First-principles data

- amorphous In-Ga-Zn oxide (In:Ga:Zn = 1:4:1), Ga atom (bonded to 6 O at 1.88 to 2.20 Å), defect-free, quenched sample 7: r²SCAN (remark: such values missed their lab check; a learned potential made the glass; the sign means little, as η is near 1) ⁷¹Ga QCC (C_Q) -19.0 MHz, asymmetry ηQ of the quadrupole coupling tensor 0.93
- amorphous Ga-Zn oxide (Ga:Zn = 1:1), Ga atom (neighbours O at 1.82, 1.84, 1.85 and 1.86 Å; nearest metal Ga at 2.80 Å; 2.42 Å from the defect) at interstitial H (charge +1; as a hydroxyl; nearest metals Ga at 2.4 Å, Zn at 2.6 Å, Ga at 2.7 Å, Zn at 2.9 Å and Ga at 3.1 Å): LAK on r²SCAN geometries (remark: such values missed their lab check; a learned potential made the glass) ⁷¹Ga QCC (C_Q) -9.5 MHz, asymmetry ηQ of the quadrupole coupling tensor 0.45
- amorphous Ga2O3, Ga atom (bonded to 4 O; 3.59 Å from the defect) at an O vacancy (charge +2; the missing O was bonded to 3 Ga; nearest metals Ga at 2.4 Å, Ga at 2.7 Å, Ga at 2.8 Å, Ga at 3.0 Å and Ga at 3.0 Å): LAK on r²SCAN geometries (remark: such values missed their lab check; a learned potential made the glass) ⁷¹Ga QCC (C_Q) -6.1 MHz
- amorphous phase of In-Ga-Zn-O with 2:3:1 cation stoichiometry, Ga atom (bonded to 4 O; 3.80 Å from the defect) at an O vacancy with one H 2.0 Å away (charge -1; as H on metal; the missing O was bonded to 1 In and 2 Ga; the metals nearest to the vacant site are In at 1.5 Å, Ga at 2.0 Å, Ga at 2.6 Å, Zn at 3.3 Å and Ga at 3.4 Å): LAK on r²SCAN geometries (remark: such values missed their lab check; a learned potential made the glass; it may ionize in a larger cell; metals trap two of the electrons, and in HSE06 such forms are almost never as stable as charge +1) ⁷¹Ga QCC (C_Q) 28.3 MHz
- amorphous Ga-Zn oxide (Ga:Zn = 5:1), Ga atom (bonded to 5 O at 1.86 to 2.04 Å), defect-free, quenched sample 3: r²SCAN (remark: such values missed their lab check; a learned potential made the glass) ⁷¹Ga QCC (C_Q) 18.5 MHz, asymmetry ηQ of the quadrupole coupling tensor 0.75
- amorphous ternary oxide containing gallium and zinc in a mole ratio of 2 to 1, Ga atom (bonded to 4 O; 2.43 Å from the defect) at interstitial H (charge -1; as a hydroxyl; nearest metals Zn at 2.4 Å, Ga at 2.4 Å, Ga at 2.4 Å, Zn at 2.5 Å and Ga at 2.6 Å): r²SCAN (remark: such values missed their lab check; a learned potential made the glass; metals trap two of the electrons; includes a lasting rearrangement of the glass) ⁷¹Ga QCC (C_Q) 12.3 MHz, asymmetry ηQ of the quadrupole coupling tensor 0.69
- amorphous ternary oxide containing indium and gallium in a mole ratio of 1 to 1, Ga atom (bonded to 4 O and 1 H; to 4 O without the defect; 2.00 Å from the defect) at interstitial H (charge -1; as H on metal; nearest metals Ga at 1.7 Å, Ga at 2.0 Å, In at 3.1 Å, In at 3.1 Å and In at 3.3 Å): LAK on r²SCAN geometries (remark: such values missed their lab check; a learned potential made the glass; usually not the lowest form at this charge) ⁷¹Ga QCC (C_Q) 20.9 MHz
- amorphous phase of In-Ga-Zn-O with 1:3:6 cation stoichiometry, Ga atom (bonded to 4 O; 3.49 Å from the defect) at an O vacancy holding one H (charge +1; as H on metal; the missing O was bonded to 2 Ga and 2 Zn; nearest metals Zn at 1.8 Å, Ga at 1.9 Å, Ga at 2.4 Å, Zn at 2.4 Å and Ga at 3.5 Å): HSE06 on r²SCAN geometries (remark: such values missed their lab check; a learned potential made the glass) ⁷¹Ga QCC (C_Q) -19.7 MHz
- amorphous ternary oxide containing indium and gallium in a mole ratio of 1 to 2, Ga atom (bonded to 4 O; to 5 O without the defect; 2.82 Å from the defect) at interstitial H (charge -1; as H on metal; nearest metals Ga at 1.6 Å, In at 2.1 Å, Ga at 2.8 Å, Ga at 2.8 Å and Ga at 2.8 Å): HSE06 on r²SCAN geometries (remark: such values missed their lab check; a learned potential made the glass; usually not the lowest form at this charge) ⁷¹Ga QCC (C_Q) 20.1 MHz
- amorphous phase of In-Ga-Zn-O with 3:2:1 cation stoichiometry, Ga atom (bonded to 4 O and 1 H; to 4 O without the defect; 1.73 Å from the defect) at an O vacancy holding one H (charge +1; as H on metal; the missing O was bonded to 1 In and 2 Ga; nearest metals Ga at 1.7 Å, Ga at 2.1 Å, In at 2.5 Å, Ga at 3.0 Å and Zn at 3.6 Å): HSE06 on r²SCAN geometries (remark: such values missed their lab check; a learned potential made the glass) ⁷¹Ga QCC (C_Q) 17.9 MHz
- amorphous In-Ga oxide (In:Ga = 1:5), Ga atom (neighbours O at 1.84, 1.85 and 1.88 Å; H at 1.66 Å; nearest metal Ga at 3.10 Å; 1.66 Å from the defect) at an O vacancy holding one H (charge +1; as H on metal; the missing O was bonded to 3 Ga; nearest metals Ga at 1.7 Å, Ga at 2.1 Å, Ga at 2.2 Å, Ga at 3.4 Å and Ga at 3.6 Å): LAK on r²SCAN geometries (remark: such values missed their lab check; a learned potential made the glass; the structure isn't a minimum in HSE06) ⁷¹Ga QCC (C_Q) -16.2 MHz, asymmetry ηQ of the quadrupole coupling tensor 0.68